Computed values

gaseous GaMe2(NH2) (name: amidodimethylgallium) was studied in B2GP-PLYP-D3(BJ)//ωB97X-D3(BJ) (remark: not checked against measurements), where its ionization energy (adiabatic) equals 8.56 eV.
Within B2GP-PLYP-D3(BJ)//ωB97X-D3(BJ), gaseous CH2NH2 (name: aminomethyl radical) is found to have an ionization energy (adiabatic) of 6.25 eV.